| compound | theory | remark | shortest distance to an Mo atom at the most stable adsorption site [Å] | h<sub>ad</sub> at the global-minimum site (zero at the clean surface's outermost atom) [Å] | net atomic charge from Bader analysis at the most stable site [e] | magnitude of the adatom's Hirshfeld magnetic moment (spin only) at the lowest-energy site [Bohr magnetons] |
|---|---|---|---|---|---|---|
| a single Co adatom on Mo(100) | PBEsol | functionals disagree on its spin | 2.42 | 0.94 | -0.60 | 0.00 |